Computed values

## LiZn3InS5 [P1, no. 1], P_S center
r2SCAN+rVV10, against HSE06's band edges results
donor ionisation energy (EC − ED): 2.45 eV
dopant acceptor ionization energy EA − EV: 0.94 eV
deepest defect level measured from the nearest band edge: 0.94 eV

## In2GaAs3 [Cmc2_1, no. 36]
DFT-HSE06 results
computed VBM–CBM gap: 0.74 eV

## TlZr3Te2 [P4/mmm, no. 123]
DFT-r2SCAN results
crystallographic density Dx: 7.66 g/cm3
energy above the convex hull of competing phases: 102 meV/atom
atomisation energy per atom: 4.59 eV per atom
electronic density of states at the Fermi level N(EF): 0.74 per eV per atom

## K2MnAlO4 [I-4]
r2SCAN+U results
net spin moment: 0.00 μ_B/atom

## SO3 [P21/c]
r2SCAN+rVV10 results
formation energy per atom: -1.16 eV per atom
lab value: formation enthalpy -454.51 kJ/mol (beta)

## (100)-oriented B-Ta2O5 surface [C2/c, no. 15]
DFT-r2SCAN results
surface energy per unit area: 1.02 J/m2

## FrRu2P2 [I4/mmm]
DFT-r2SCAN results
crystallographic density Dx: 6.85 g/cm3
energy above the convex hull of competing phases: -85 meV/atom
electronic density of states at the Fermi level N(EF): 0.45 per eV per atom

## BiCuO2 [C2/c, no. 15]
DFT-r2SCAN results
crystallographic density Dx: 7.01 g/cm3
energy above the convex hull of competing phases: 113 meV/atom
atomisation energy per atom: 3.87 eV per atom

## BeCo2Al6O12 [R-3m, no. 166]
r2SCAN+U results
compression modulus: 217 GPa

## CuMgInTe3 [Cm, no. 8]
DFT-r2SCAN results
electronic part of the relative permittivity at the r²SCAN level: 8.46

## Sr15LaAcHf15O48 [P1]
r2SCAN, from the elastic constants results
longitudinal elastic wave velocity of the polycrystalline aggregate: 6.06 km/s
shear-wave speed in the polycrystal: 3.42 km/s
Debye characteristic temperature from elastic data: 471 K

## BiMg8RhSn14O40 [P1, no. 1]
DFT-HSE06 results
computed VBM–CBM gap: 1.59 eV